V8Ga2C3N3 in P-3m1, B substituting for C (site 1 of 2), 11.1% B
functional: r2SCAN+D3(BJ)-ATM
density of states within about 0.4 eV of the Fermi level: 0.605 states/eV per atom

rock-salt NbC in Fm-3m, Na substituting for Nb, 1 in 16
functional: GGA-PBEsol
density of states within about 0.4 eV of the Fermi level: 0.353 states/eV per atom

Mg-Rh-Ga compound Mg$_{2}$RhGa in #194
functional: r2SCAN+SOC
density of states within about 0.4 eV of the Fermi level: 0.501 states/eV per atom

ScAu2Al in Fm-3m, neutral Al-on-Sc antisite, 32-atom cell
functional: HISS
density of states within about 0.4 eV of the Fermi level: 0.315 states/eV per atom

zirconium indium nitride (Zr$_{4}$InN$_{2}$) in #63, zinc incorporated on the indium sublattice (Zn$_{\mathrm{In}}$), 1-in-4 replacement
functional: HISS
density of states within about 0.4 eV of the Fermi level: 0.284 states/eV per atom

Mg6LaCu2 in P4/mmm
functional: HSE
density of states within about 0.4 eV of the Fermi level: 0.453 states/eV per atom

Cu7Al6 in R-3m, Co substituting for Cu (12-fold site), 1 in 28
functional: HSE
density of states within about 0.4 eV of the Fermi level: 0.259 states/eV per atom

V-Pt compound V$_{2}$Pt$_{3}$ in #139
functional: optB88-vdW
density of states within about 0.4 eV of the Fermi level: 0.841 states/eV per atom

Zr-Pt-Au-Al compound Zr$_{3}$Pt$_{2}$AuAl$_{3}$ in #157, iron incorporated on the platinum sublattice (Fe$_{\mathrm{Pt}}$), 1-in-6 replacement
functional: GGA-PBEsol
density of states within about 0.4 eV of the Fermi level: 0.474 states/eV per atom

YB in R-3m, neutral B vacancy, 28-atom cell
functional: GGA-PBEsol
density of states within about 0.4 eV of the Fermi level: 0.735 states/eV per atom

Nb-Rh-Pt compound NbRh$_{2}$Pt in #123
functional: mBEEF
density of states within about 0.4 eV of the Fermi level: 0.549 states/eV per atom

Ti-Nb-Mo-Ag compound TiNb$_{2}$Mo$_{4}$Ag in #12
functional: MS-B86bl
remark: doubtful: the average over energy may be far from the value at the Fermi level itself, and can even change the other way
density of states within about 0.4 eV of the Fermi level: 1.000 states/eV per atom

Pt3SSe3Te2 in Cm, Bi substituting for Te (site 2 of 2), 1 in 12
functional: HSE06+D3(BJ)
density of states within about 0.4 eV of the Fermi level: 0.142 states/eV per atom

C1 Si5 in #10, gallium incorporated on the silicon sublattice (Ga$_{\mathrm{Si}}$) (site 3 of 5), 1-in-20 replacement
functional: HISS
density of states within about 0.4 eV of the Fermi level: 0.083 states/eV per atom

rubidium lithium cadmium fluoride (Rb$_{2}$LiCdF$_{6}$) in #225, neutral native fluorine interstitial (F$_{\mathrm{i}}$), 40 atoms per supercell
functional: HSE
remark: doubtful: the average over energy may be far from the value at the Fermi level itself, and can even change the other way
density of states within about 0.4 eV of the Fermi level: 0.330 states/eV per atom

Cr-Ni compound CrNi$_{7}$ in #225, neutral chromium vacancy (V$_{\mathrm{Cr}}$), 32 atoms per supercell
functional: GGA-PBEsol
density of states within about 0.4 eV of the Fermi level: 1.507 states/eV per atom
spin polarisation near the Fermi level: -20.81 %
net spin moment of the cell: 17.96 μB
largest spin moment on one atom: 1.620 μB